DFT results

When Cr(CO)$_{6}$ adsorbed on the clean C54 TiSi$_{2}$(001) surface (undissociated, 0.64 molecules/nm²) is calculated with r²SCAN+rVV10 (remark: the thin slab distorts; the surface is metastable, as it has a lower form), the d$_{min}$(Cr_ads-Si_surf) is 2.55 Å, the d$_{min}$(C_ads-Ti_surf) is 2.18 Å, the d$_{min}$(C_ads-Si_surf) is 1.90 Å, the d$_{min}$(O_ads-Ti_surf) is 1.88 Å, the largest change in Cr-C bond length on adsorption is 0.322 Å and the largest change in C-O bond length on adsorption is 0.250 Å.